DFT-r2SCAN predicts that Ca3Ga2O6 in I4/mmm (at 3 GPa) (remark: without LO-TO splitting) has a highest optical phonon frequency at Γ of 718 cm-1.